Computed values

Task: estimate the PET-MAD-S 1.6 (machine-learned potential) result for Pb3Sr2BaSeS5 (Cm).
Answer: K0 49 GPa

Q: What does SevenNet-0+D3(BJ) (machine-learned potential) give for BiSb3STe5 (Pm)?
A: The K0 is 40 GPa.

Task: estimate the SevenNet-0 (machine-learned potential) result for InAl3O6 (Cm).
Answer: K0 154 GPa

Task: estimate the DFT-PBEsol result for Mg2GeTe4 (I-42m).
Answer: K0 22 GPa

Task: estimate the PET-MAD-S 1.6 (machine-learned potential) result for Ba2Mg2CuAg (Imma).
Answer: K0 22 GPa

Q: What does DFT-HSE06 give for Sn2InFe3 (P6/mmm) (remark: not the ground state; doubtful)?
A: The K0 is 73 GPa.

Q: What does PET-OMat-S (machine-learned potential) give for In5N3P2 (R-3m)?
A: The K0 is 108 GPa.

Q: What does DFT-PBEsol give for AlCu2Rh (P4/mmm)?
A: The K0 is 185 GPa.